DFT results

We ran v2-sregTM on the (001) surface of ScHfZr2 in Pnma (19.2 Å film) and found that its workfunction is 3.3 eV. We ran PBEsol on Y3Ag2Si4 in C2/m and found that its average DOS within approximately ±0.4 eV of the Fermi level is 0.378 states/eV per atom. When a P_N center in rhombohedral Sr4N2BrI in R-3m (1 of 8 replaced) is calculated with r2SCAN, the energy of substitution is -0.6 eV. We ran PBEsol+SOC on tetragonal CeTiGe(100) in P4/nmm (8.0 Å slab) and found that its workfunction is 2.9 eV. When a Ta_Hf center in tetragonal Hf2ZrIr9 in P4/mmm (1 of 4 replaced) is calculated with vdW-DF-C09 (remark: doubtful: it includes the strain energy of another functional's geometry), the energy of substitution is 0.3 eV. When monoclinic Pb4Sn4S2TeSe5 in Pm is calculated with PET-MAD-S 1.6 (machine-learned potential), the speed of sound (shear waves, polycrystal) is 1.536 km s⁻¹ and the elastic Debye temperature θD is 165.2 K. When a neutral Ga_Al center in orthorhombic InGa3Al2P6 in C222 (24-atom simulation cell) is calculated with r2SCAN, the average displacement of first-nearest-neighbor atoms away from the defect site is 0.000 Å and the maximum atomic displacement in the host lattice is 0.005 Å. When rhombohedral LiTbSe2(11-20) in R-3m (4.0 Å slab) is calculated with PBEsol, the maximum atom-resolved spin moment is 5.858 μ_B. We ran HSE06 on monoclinic Ca2O2Cl3 in C2/m and found that its calculated VBM–CBM gap is 0.0 eV. We ran PBEsol on the (10-10) surface of Sc3CuZn3Si2 in P-62m (11.1 Å film) and found that its average DOS within approximately ±0.2 eV of the Fermi level is 0.539 states/eV per atom. We ran LDA on monoclinic Sn3GeSi9C in Cm (remark: doubtful: it includes the strain energy of another functional's geometry) and found that its ΔE_mix vs. Cm Ge4Si9C and Cm Sn4Si9C is 7.798 meV atom⁻¹. When cubic Y3Cu3Sb4 in I-43d is calculated with r2SCAN, the unit-cell parameter a is 9.568 Å.